Computed values

Cu<sub>2</sub>ZnIn<sub>2</sub>Se<sub>2</sub>S<sub>3</sub> (Cm) | hybrid DFT (HSE06) (remark: doubtful: it includes the strain energy of another functional's geometry) | enthalpy of mixing ΔH<sub>mix</sub> from the Cm end members Cu<sub>2</sub>ZnIn<sub>2</sub>Se<sub>5</sub> and Cu<sub>2</sub>ZnIn<sub>2</sub>S<sub>5</sub> 7.525 meV per atom
Cu<sub>2</sub>ZnIn<sub>2</sub>SeS<sub>4</sub> (Cm) | r2SCAN0 (remark: doubtful: it includes the strain energy of another functional's geometry) | enthalpy of mixing ΔH<sub>mix</sub> from the Cm end members Cu<sub>2</sub>ZnIn<sub>2</sub>Se<sub>5</sub> and Cu<sub>2</sub>ZnIn<sub>2</sub>S<sub>5</sub> 6.113 meV per atom